- AgAl, (100) slab, around 9 Å thick, {110} surface in the parent cubic setting, substitutional In on the outermost Al sites: DFT-r2SCAN electron work function 4.13 eV
- RbLiSnBr5Cl (space group P1): DFT-HSE06 calculated band gap 3.25 eV
- (010) Zn3SSe2 surface (space group Cc, No. 9), 5.9 Å slab: DFT-HSE06 surface energy per unit area 0.44 J/m2
- Ta11Nb (space group Cmmm, No. 65): SevenNet-l3i5 (machine-learned potential) ΔE_f 0.00 eV per atom
- AuCu2 (space group I4/mmm, No. 139), Ag_Au, with 11.1% silver: DFT-r2SCAN (remark: doubtful) density of states within about 0.4 eV of the Fermi energy 0.258 states/eV per atom
- Hg3ZnSe2Te2 (space group Pm, No. 6), neutral V_Zn, 32-atom supercell, elemental reference states: DFT-r2SCAN defect formation energy 1.93 eV
- rock-salt scandium monosulphide, Cr_Sc, 1 in every 16 substituted: PET-OMat-S (machine-learned potential) ΔE_sub 2.79 eV
- Pb3SnS4 (space group R-3m), (10-10) surface, 6.0 Å film: DFT-HSE06 mean distance to the closest neighbouring atom 2.652 Å, slab thickness between the outermost nuclei 5.391 Å, smallest interatomic separation 2.416 Å
- (010) Cd2OS surface (space group Cm, No. 8), 9.7 Å slab: HISS calculated band gap 2.51 eV
- (001) Ta5NbMo6 surface (space group Immm, No. 71), 13.5 Å slab: r²SCAN+SOC density of states within about 0.2 eV of the Fermi energy 0.782 states/eV per atom
- BaCo2P2O8 (space group P-3, No. 147), neutral V_P, 39-atom host supercell: DFT-PBEsol calculated energy gap between occupied and unoccupied states 0.029 eV
- Mg3PtPd (space group Cmcm, No. 63): rev-vdW-DF2 density of states within about 0.2 eV of the Fermi energy 0.360 states/eV per atom
- Sr3Au2Sn (space group P4/mmm, No. 123): DFT-PBEsol volume per atom 28.1 Å³/atom
- CaLa2Zn (space group P4/mmm, No. 123), neutral V_Ca, 32-atom host supercell: DFT-HSE06 density of states within about 0.4 eV of the Fermi energy 0.806 states/eV per atom
- SrLa5In4 (space group P4/mmm), (110) surface, 8.3 Å film: r²SCAN+D3(BJ)-ATM+SOC (remark: doubtful: it includes the strain energy of another functional's geometry) surface energy per unit area 0.82 J/m2
- CsRbSb2S4 (space group C2): optPBE-vdW calculated band gap 1.78 eV
- Pt6AuCu5 (space group Immm), neutral Cu vacancy (site 2 of 3), 36-atom cell: DFT-r2SCAN density of states within about 0.4 eV of the Fermi energy 0.990 states/eV per atom
- In8P7As (space group Amm2), neutral In vacancy (site 2 of 6), 32-atom cell: revTPSS (remark: doubtful) cell spin magnetic moment 0.185 Bohr magnetons, largest atomic spin magnetic moment 0.016 Bohr magnetons
- La2Rh2Pd (space group Immm): DFT-r2SCAN density of states within about 0.2 eV of the Fermi energy 0.412 states/eV per atom
- (10-10) MgScGa surface (space group P63/mmc, No. 194), 4.1 Å slab: DFT-PBEsol surface energy per unit area 1.61 J/m2
- (11-20) Sc2SeS surface (space group P63/mmc, No. 194), 9.2 Å slab: SCAN+rVV10 density of states within about 0.4 eV of the Fermi energy 0.574 states/eV per atom
- Pd3Cu13 (space group Amm2, No. 38), neutral Pd_Cu (site 5 of 7), supercell of 32 atoms, under palladium-rich conditions: DFT-PBEsol defect formation energy -0.07 eV
- molybdenum diphosphide (space group Cmc21, No. 36), Lu_Mo, 1 in every 12 substituted: mBEEF (remark: doubtful: it includes the strain energy of another functional's geometry) ΔE_sub 0.61 eV
- (100) EuNiGe3 surface (space group I4mm, No. 107), 6.4 Å slab: DFT-r2SCAN magnetization M 1.38 Bohr magnetons per atom
- (100) BaCoSi surface (space group P4/nmm, No. 129), 7.8 Å slab: DFT-PBEsol magnetization M 0.00 Bohr magnetons per atom
- Cd2SnSe4 (space group I-4): DD-r²SCANH calculated largest eigenvalue gap in the neighborhood of the Fermi level 2.102 eV, calculated energy gap between occupied and unoccupied states 2.102 eV
- Y4SnBi2 (space group I-42d), Pb substituting for Sn, 1 in 4: SCAN+rVV10 (remark: doubtful: it includes the strain energy of another functional's geometry) ΔE_sub 0.10 eV
- La2RuAlO6 (space group R-3), (11-20) surface, 5.5 Å film: DFT-HSE06 E_vac − E_CBM 2.83 eV
- TaW3S4Se4 (space group Imm2, No. 44), neutral Ta_i, 24-atom supercell, elemental reference states: r²SCAN+D3(BJ) (remark: doubtful: the cells may differ in a second way, such as a distortion that only some of them made, so their differences needn't come from the stated change) defect formation energy 1.02 eV
- PtV2Se6 (space group C2/m, No. 12), atomically thin sheet, N = 2 layers: rVV10 electron work function 5.46 eV
- silver(I) tricyanomethanide (space group Ima2, No. 46), Ge_C (site 3 of 3), 1 in every 32 substituted: DD-RSH-CAM calculated energy gap between occupied and unoccupied states 2.848 eV
- Ga2AlPSb2 (space group P1, No. 1), neutral Al_Ga (site 3 of 4), 36-atom supercell, elemental reference states: DFT-r2SCAN defect formation energy -0.26 eV